| compound | symmetry | theory | lowest ω_opt(Γ) (< 0 if imaginary) [cm-1] |
|---|---|---|---|
| Ce2CdSnO6 | R3, no. 146 | PBEsol | 77.64 |
| tungsten trioxide | P4/nmm, no. 129 | PBEsol | -157.1 |